1. Sr2SF2 (P-3m1, trigonal): r2SCAN+rVV10 energy of formation -3.55 eV per atom
2. ordered Ge0.25Si0.75C(0001) slab (P63mc, hexagonal): r2SCAN+rVV10 (remark: may be polar) surface energy 4.00 J/m²
3. Th3Pd3Sb4(110) slab (I-43d, cubic), different surface termination: DFT-r2SCAN (remark: may be polar) surface energy 1.37 J/m²
4. Li4Zn3S5 (I-4m2, tetragonal): DFT-r2SCAN volume 17.4 Å³ per atom
5. Nb3Mo2Ge3C(10-10) slab (P63/mcm, hexagonal): DFT-r2SCAN work function 4.77 eV
6. Pr2TeSe2 (Pnma): DFT-r2SCAN volume 29.4 Å³ per atom
7. FrLi3Al8Sb4Te8 (I-4m2, tetragonal): r2SCAN+D4 volume 30.7 Å³ per atom
8. indium monosulfide (P63/mmc, hexagonal): r2SCAN+rVV10, with faces that a learned potential relaxed and DFT didn't formation energy of a 5 nm particle, from slabs that a learned potential relaxed and DFT didn't -0.600 eV per atom
9. Ti7Ir6Pt3N3(110) slab (Pm-3m, cubic): DFT-r2SCAN surface energy 2.46 J/m²
10. Sc6UO12 (R-3): DFT-r2SCAN net moment 0.00 μB per atom
11. MgScZrTi2N5 (R3m): DFT-r2SCAN volume 10.5 Å³ per atom
12. Ca2Sb2O7 (Fd-3m), (110) surface: DFT-r2SCAN surface energy 2.02 J/m²
13. Sm3Ru4Ge13 (Pm-3n, cubic): DFT-r2SCAN (remark: 4f moments left out) net moment 0.00 μB per atom
14. Cd3Sn2TeI4Br4 (P-3m1, trigonal): r2SCAN+rVV10 shear modulus 9 GPa, Young's modulus 25 GPa
15. Al(PO3NH3)(SO4) (P3, trigonal): DFT-HSE06 computed band gap 7.83 eV
16. Mg3Zr2S5 (P63/mmc, hexagonal): DFT-r2SCAN bulk modulus 103 GPa
17. NiGe (P63/mmc): DFT-r2SCAN net moment 0.00 μB per atom
18. magnesium metasilicate (P-1, triclinic): DFT-r2SCAN energy of formation -2.96 eV per atom [measured: MgSiO3 (enstatite, Pbca): formation enthalpy -1549 kJ/mol (298 K)]
19. Ag4VWO8 (F-43m, cubic): DFT-r2SCAN energy of formation -1.35 eV per atom
20. LiCu4In (F-43m, cubic): DFT-r2SCAN net moment 0.00 μB per atom
21. PrPt5 (P6/mmm): DFT-r2SCAN density 16.67 g/cm³, energy above competing phases -71 meV/atom, states at Fermi level 0.66 per eV per atom
22. SnAs2O6 (P-31m, trigonal): HSE06 with spin-orbit coupling where it matters, at 300 K density-of-states mass of the electrons in HSE06 0.34 mₑ
23. GaReO5 (P212121, orthorhombic): DFT-r2SCAN shear modulus 13 GPa, Young's modulus 32 GPa
24. Sr4Ag6MgHg(AsO4)6 (P-1, triclinic): r2SCANh net moment 0.00 μB per atom